transition-state theory on r²SCAN+rVV10 run on Si(100)-(2×1), with one H on each dimer atom, reaction Si-H* + SiH3(NiPr2) → Si-NiPr2* + SiH4 (ligand's swap with surface hydrogen), 1.18 nm² cell (remark: not checked against measurements; a higher saddle may lie on the way) finished: decadic logarithm of the unimolecular rate constant (s⁻¹) for reaction of the adsorbed complex at 100 °C = -10.0, decadic logarithm of the unimolecular rate constant (s⁻¹) for reaction of the adsorbed complex at 200 °C = -5.3, decadic logarithm of the unimolecular rate constant (s⁻¹) for reaction of the adsorbed complex at 300 °C = -2.2, decadic logarithm of the unimolecular rate constant (s⁻¹) for reaction of the adsorbed complex at 400 °C = -0.1
PBEsol run on bare (100) surface of TiN, band of the antisymmetric Hf-Cl stretch of Cl bonded to Hf and Ti (one mode per cell) at the reacting site after the step HfCl4 → HfCl3* + Cl*, 1.2 nm² cell (remark: such values missed their lab check in r2SCAN+rVV10; the product may have lower forms) finished: harmonic frequency ω = 352 1/cm
CCSD(T)//ωB97X-D3(BJ) run on gas-phase dissociative ionization e⁻ + Al(CH2Ph)Cl2 → Al(CH2Ph)Cl + Cl⁺ + 2 e⁻ (remark: not checked against measurements) finished: thermodynamic threshold energy at 0 K = 17.98 eV
LAK on r²SCAN geometries run on diamond-cubic Ge (Fd-3m) with 3.12% of its atoms replaced by V (1.4×10²¹ cm⁻³), periodic array of neutral dopants, at the undoped r2SCAN lattice, no spin-orbit coupling, conduction band edge taken at L (remark: not checked against measurements) finished: band center of the minority-spin V d impurity band in the conduction band relative to E_VBM = 2.38 eV, minority-spin V d conduction-band level bottom above the VBM = 1.37 eV, upper edge of the minority-spin V d resonance in the conduction band relative to the VBM = 3.70 eV, occupancy f of the V-d level in the CB (minority spin) = 0.0 %, V projection of the minority-spin V d-like band in the CB = 37 %
r²SCAN-D4//ωB97X-D3(BJ) run on an intermediate of the gas-phase ligand exchange Hf(N(CH3)2)3Cp + AlCl3 → Hf(N(CH3)2)2CpCl + Al(N(CH3)2)Cl2, singlet, with both the old and the new bonds, off the path (remark: not checked against measurements) finished: H − H(separated reactants) at 298 K = -183.0 kJ mol⁻¹
LAK on r²SCAN geometries run on amorphous In-Zn-O with In:Zn = 1:3, O atom (neighbours Zn at 1.93 Å (which has 4 O), Zn at 2.01 Å (5 O), In at 2.11 Å (6 O), Zn at 2.23 Å (4 O); 3.99 Å from the defect) at interstitial H (charge -1; as H on metal; nearest metals Zn at 1.5 Å, Zn at 1.8 Å, Zn at 2.1 Å, Zn at 2.7 Å and Zn at 3.1 Å) (remark: such values missed their lab check; a learned potential made the glass; usually not the lowest form at this charge) finished: ¹⁷O quadrupolar coupling constant C_Q = 1.95 MHz, η_Q = 0.44
r²SCAN-D4//ωB97X-D3(BJ) run on gas-phase dissociative ionization e⁻ + MoO2H(iPr-amd) → Mo(O)H(iPr-amd) + O⁺ + 2 e⁻, iPr-amd: N,N'-diisopropylacetamidinato (remark: not checked against measurements; a ground state's spin is unsure) finished: thermodynamic threshold energy at 0 K = 20.27 eV
HSE06 on r²SCAN geometries run on amorphous In-Ga oxide (In:Ga = 2:1), O atom (bonded to 1 In and 2 Ga at 1.86 to 2.10 Å), defect-free, quenched sample 7 (remark: such values missed their lab check; a learned potential made the glass) finished: ¹⁷O quadrupolar coupling constant C_Q = 4.54 MHz
r²SCAN run on interstitially incorporated Hf in amorphous Ru₅₀Ti₅₀, relaxed from the largest voids, mean over sites (remark: not checked against measurements; a learned potential made the glass) finished: insertion energy relative to bulk Hf = -0.35 eV, solution energy at the easiest hop's saddle against bulk Hf = 0.95 eV
RPBE//rev-vdW-DF2 run on the reaction CHCHCHCHCHCCHCH* → CHCHCHCHCCHCH* + CH* on Al/Cu-terminated η2-CuAl(001) (axes b < c < a) finished: forward activation barrier from the adsorbed reactant = 1.71 eV
PW6B95-D3(BJ)//ωB97X-D3(BJ) run on product complex of the vapor-phase ligand redistribution GaH₂(C₂H₅) + BH₃ → GaH₃ + BH₂CH₂CH₃, singlet (remark: not checked against measurements) finished: H − H(separated reactants) at 298 K = -152.5 kJ mol⁻¹
r²SCAN run on V_O near the amorphous-Al₂O₃/ZnO(112̄0) interface, 3.5 Å into the amorphous Al2O3 from interface 2, at a site bonded to 3 Al, Fermi level at the VBM of ZnO, against O2 molecules (remark: one site in one model; not checked against measurements) finished: defect formation energy in charge state 0 = 6.69 eV